Computed values

Crystal  Symmetry  experiment  Method  Remark  Net magnetic moment [μB per atom]
Ba₂P₄PtRh₃  C222  -  DFT-r2SCAN  -  0.00
Be₁₁CP₆  R3  -  DFT-r2SCAN  -  0.00
AlHfNiPd  P4/nmm  -  DFT-r2SCAN  -  0.00
Ca₂IP  R-3m  -  DFT-HSE06  -  0.00
gadolinium oxytelluride (Gd₂O₂Te)  I4/mmm  -  DFT-PBE  -  0.00
layered perovskite Li₂O₇SrTa₂  Cmcm  -  DFT-r2SCAN  -  0.00
Ca₅Mn₄O₁₀  C2  -  r²SCAN+U  the magnetic order is undecided  0.95
AgAsSr  P6₃/mmc  -  DFT-PBE  -  0.00
dicalcium silicide (Ca₂Si)  Fm-3m  -  r²SCAN+rVV10  -  0.00
plutonium diboride (PuB₂)  P6/mmm  -  DFT-r2SCAN  -  0.00
C₂GdNb  P6₃/mmc  -  DFT-r2SCAN  -  1.78
Fe2O3  C2/m  Fe2O3 (γ, defect spinel, Fd-3m): saturation moment per atom 0.472 μB (4.2 K)  DFT-r2SCAN  -  0.00
F₃IPb₂  C2  -  DFT-r2SCAN  -  0.00
Be₂K₂O₃  P2₁/c  -  DFT-r2SCAN  -  0.00
Hg4SO4  Cccm  -  DFT-r2SCAN  -  0.00
CoO₅Sr₄  Cmcm  -  DFT-r2SCAN  -  0.00
Zr2Re3Fe  P63/mmc  -  DFT-r2SCAN  -  0.00
Co₁₇Th₂  R-3m  saturation moment per atom 1.27 μB (Th2Zn17 type, 0 K)  DFT-r2SCAN  -  1.40
SrRhH7  P2/c  -  DFT (LDA)  -  0.00
NaCl-type indium monotelluride  -  -  DFT-r2SCAN  -  0.00
AgNa₃O₂  Ibam  -  r²SCAN+rVV10  -  0.00
AgIn₃Pt₂Y₃  P-62m  -  DFT-r2SCAN  -  0.00
sodium hexabromoplatinate(IV) (Na₂PtBr₆)  R-3  -  r²SCAN+rVV10  -  0.00
C₂CrMo  P-6m2  -  DFT-PBE  -  0.00
Cs5Lu3Cr2S10  R-3m  -  r²SCAN+rVV10  the magnetic order is undecided  0.00
AlBr₃FrH  P2₁/c  -  HSE06+D3  -  0.00
LiOH·2H2O  Pm  -  DFT-PBE  -  0.00
Mg₅Ni₂O₈  P-1  -  r²SCAN+U  -  0.13
BaFe₄O₇  P-31c  -  r²SCAN+U  -  0.00
molybdenum(II) chloride (MoCl₂)  C2/m  -  r²SCAN+D4  -  0.00
As₂Gd₂Pt  P6₃/mmc  -  DFT-r2SCAN  -  1.42
Co₄Fe₃Si  I4/mmm  -  DFT-r2SCAN  -  1.97